We ran r²SCAN on KLaO2 [P63/mmc] and found that its net spin moment is 0.0 μB/atom.
When La2O2Br [I4/mmm] is calculated with r²SCAN+rVV10 (remark: the magnetic order is undecided), the net spin moment is 0.2 μB/atom.
When Zr3Ta2SiB8 [P-6m2] is calculated with r²SCAN, the net spin moment is 0.0 μB/atom.
When Ca4Bi2O9 [R32] is calculated with r²SCAN, the net spin moment is 0.0 μB/atom.
When Mg2Zr2N [P-3m1] is calculated with r²SCAN, the net spin moment is 0.0 μB/atom.
We ran r²SCAN on olivine-type Cd2GeO4 [Pnma] and found that its net spin moment is 0.0 μB/atom.
When ZrB3 [R-3m] is calculated with r²SCAN, the net spin moment is 0.0 μB/atom.
We ran PBEsol on Ti3P [Pnma] and found that its net spin moment is 0.0 μB/atom.
We ran r²SCAN on ε-NiIn [P6/mmm] and found that its net spin moment is 0.0 μB/atom.
We ran r²SCAN on CdInSn2O6 [R3] and found that its net spin moment is 0.0 μB/atom.
We ran r²SCAN+rVV10 on KInO2 [R-3m] and found that its net spin moment is 0.0 μB/atom.
We ran r²SCAN on Mo2Ni3P [R-3m] (remark: the magnetic order is undecided) and found that its net spin moment is 0.2 μB/atom.
We ran r²SCAN on Zr3Ru [P4/mmm] and found that its net spin moment is 0.0 μB/atom.
When RhVO4 (rhodium vanadate) [I4_1md] is calculated with r²SCAN, the net spin moment is 0.0 μB/atom.
When Li4TeO5 [I4/m] is calculated with r²SCAN, the net spin moment is 0.0 μB/atom.
When V3N2 [R-3c] is calculated with r²SCAN+rVV10, the net spin moment is 0.0 μB/atom.
We ran r²SCAN on DyScP2 [R-3m] (remark: 4f moments left out) and found that its net spin moment is 0.0 μB/atom.
When Ba(BF4)2 (barium tetrafluoroborate) [Pnn2] is calculated with r²SCAN, the net spin moment is 0.0 μB/atom.
We ran PBEsol on BiScHf2O8 [P2] and found that its net spin moment is 0.0 μB/atom.
We ran r²SCAN on Ti4Ga2N [P4/mmm] and found that its net spin moment is 0.0 μB/atom.
We ran PBEsol on Hf2V3Si [P6_3/mmc] and found that its net spin moment is 0.0 μB/atom.
We ran r²SCAN on ZrH3 (zirconium trihydride) [Pm-3n] and found that its net spin moment is 0.0 μB/atom.
When Ta3MoNi2B4 [Cm] is calculated with r²SCAN, the net spin moment is 0.0 μB/atom.
When IrPtBe2 [Fm-3m] is calculated with r²SCAN, the net spin moment is 0.0 μB/atom.
When CaPdO3 [Pnma] is calculated with r²SCAN, the net spin moment is 0.0 μB/atom.
When Ge2SiAs4 [I-4] is calculated with r²SCAN, the net spin moment is 0.0 μB/atom.
When In2TeO6 (indium tellurate) [P321] is calculated with r²SCAN+rVV10, the net spin moment is 0.0 μB/atom.
When ThPa3Hf2Si2N4 [I-4m2] is calculated with r²SCAN, the net spin moment is 0.0 μB/atom.
When ScNi6In6 [P6/mmm] is calculated with r²SCAN (remark: the magnetic order is undecided), the net spin moment is 0.1 μB/atom.
We ran r²SCAN on Ta3Mn3N [I4_1md] (remark: the magnetic order is undecided) and found that its net spin moment is 0.4 μB/atom.
We ran r²SCAN+rVV10 on CuSi2N3 [Cmc2_1] and found that its net spin moment is 0.0 μB/atom.
When BiGaGe7O18 [P4_2nm] is calculated with r²SCAN, the net spin moment is 0.0 μB/atom.